{"formula": "Mo1 Ni1 Ru1", "sg": "P-6m2", "xc": "DFT (PBEsol)", "θD from elastic constants [K]": 368.1}